{"formula": "α-quartz SiO2(0001) with 9.7 geminal silanols per nm²", "case": "etch step (*O)SiF3 + HCl(g) + NH3(g) → *OH + NH3(g) + SiClF3(g) (HCl breaking the last Si-O back bond, with NH3 as the proton's relay; once the site has reacted with 1 HF), 1.44 nm² cell", "xc": "rev-vdW-DF2//r2SCAN+rVV10", "remark": "r2SCAN+rVV10 missed its lab check on barriers; a barrierless path may exist; a higher saddle may lie on the way; a proton is already shared or passed in the adsorbed state; the saddle covers only a later part of the step", "activation energy from the adsorbed state [eV]": 1.63, "effective barrier (largest energy rise from an earlier to a later state along the pathway, including desorption) [eV]": 1.63}
{"formula": "H-covered Ge(111) with one adatom bound to each topmost Ge", "case": "etch step (*Ge)SiH2(OH) + H2O(g) → *GeH + SiH2(OH)2(g) (H2O breaking the last Si-Ge back bond), 1.25 nm² cell", "xc": "r2SCAN+rVV10", "remark": "this method missed its lab check on barriers", "activation energy from the adsorbed state [eV]": 1.16, "transition-state energy minus the sum of the isolated reactant energies [eV]": 0.76, "activation energy of the reverse reaction starting from the adsorbed products [eV]": 1.67}